DFT results

We ran r2SCAN meta-GGA on Pt3Cu3Al2 in Pmmm and found that its interband ε2 (0.5 eV) is 63, its interband ε2 (0.75 eV) is 62, its interband ε2 (1 eV) is 47, its interband ε2 (1.25 eV) is 35, its interband ε2 (1.5 eV) is 27 and its interband ε2 (2 eV) is 18.

We ran r2SCAN meta-GGA on Ba2 Ga7 Pt1 in No. 115 and found that its interband ε2 (0.5 eV) is 67, its interband ε2 (0.75 eV) is 49, its interband ε2 (1 eV) is 27, its interband ε2 (1.25 eV) is 21, its interband ε2 (1.5 eV) is 22 and its interband ε2 (2 eV) is 23.